Simulation summary

## Pm-3m VIr3(111)/Cmc21 aluminum tetraoxycarbide (110)
r²SCAN+rVV10 with HSE06 band edges results
remark: this method failed a lab check: a barrier's change between two metals on one substrate
electron injection barrier: 3.09 eV
hole injection barrier: 2.12 eV

## Fm-3m strontium chloride (110) covered by I4/mcm pentatungsten trisilicide (110)
r²SCAN+rVV10 results
shortest interatomic distance across the interface: 2.61 Å
interfacial dipole: 1.88 eV

## junction between potassium niobate and Sr0.5Pb0.5TiO3, (001) orientation, at the in-plane lattice constant of PrScO3
a dielectric-dependent hybrid + SOC results
valence-band edge of KNbO3 above that of Sr0.5Pb0.5TiO3: -0.732 eV
theoretical Eg(KNbO3): 2.821 eV
theoretical Eg(Sr0.5Pb0.5TiO3): 2.640 eV

## P-4m2 AlInAs2(001) [zincblende (100)] on C2/m AlNbO4(001)
r²SCAN+rVV10 with HSE06 band edges results
valence-band edge of AlInAs2 above that of AlNbO4: 4.05 eV
conduction-band edge of AlInAs2 above that of AlNbO4: 0.34 eV

## β-AlGaO3/β-AlIn0.25Ga0.75O3 on β-AlIn0.25Ga0.75O3(−201)
a dielectric-dependent hybrid + SOC results
remark: this method failed a lab check: barrier for holes
valence-band edge of β-AlGaO3 above that of β-AlIn0.25Ga0.75O3: -0.174 eV

## Pnma titanium monoboride (001) covered by Pbcn ditungsten carbide (111)
r²SCAN+rVV10 results
work of interfacial separation: 5.43 J m-2
shortest interatomic distance across the interface: 1.74 Å
interfacial contact potential: 0.88 eV

## P-1 HZO(101) [baddeleyite (-101)] covered by P63/mmc beryllium(10-10)
r²SCAN+rVV10 results
remark: this method failed a lab check: work of separation
work of interfacial separation: 1.42 J m-2

## Zr3Au on c-BN(001)
r²SCAN results
interfacial energy σ: 2.58 J m-2

## chlorine on an interstitial interface site of a NiSi0.5Ge0.5(10-1) film on Si0.5Ge0.5(111), 1.88×10¹⁴ cm⁻²
r²SCAN results
remark: the Fermi level reaches a band edge; an idealized interface; this method failed its lab check
electron Schottky barrier height: 0.59 eV
Schottky barrier height for holes: 0.01 eV

## P21/c arsenic triselenide (010) covered by P-3m1 discandium carbide (0001)
r²SCAN+rVV10 results
shortest interatomic distance across the interface: 2.59 Å
interfacial dipole: -0.37 eV

## interface between rhodium(111) and Nb-terminated niobium diboride (0001)
r²SCAN+rVV10 results
interfacial distance: 2.18 Å

## R-3m boron(11-20) covered by Cmc21 potassium trisulfide (100)
r²SCAN+rVV10 results
work of interfacial separation: 1.24 J m-2
shortest interatomic distance across the interface: 1.81 Å
interfacial dipole: 0.21 eV

## F-43m indium phosphide (110) on top of F-43m cadmium sulfide (110)
r²SCAN+rVV10 with dielectric-dependent hybrid r²SCAN band edges results
remark: this method missed its lab check
conduction-band edge of InP above that of CdS: 0.06 eV
experiment: the interface of CdS with InP: conduction band offset 0.56 eV (in size, p-InP on N-CdS, C-V intercept)

## Pm-3m HfIr3(100)/P63/mmc boron nitride (0001)
r²SCAN+rVV10 with HSE06 band edges results
remark: this method failed a lab check: a barrier's change between two metals on one substrate
electron injection barrier: 2.44 eV
hole injection barrier: 3.08 eV

## palladium hydride in contact with silicon(111)
r²SCAN results
interfacial energy σ: -1.04 J m-2

## P21/c ZnAs2(010) on F-43m GaN(110)
r²SCAN+rVV10 results
work of interfacial separation: 0.51 J m-2
shortest interatomic distance across the interface: 2.02 Å
interfacial dipole: 0.22 eV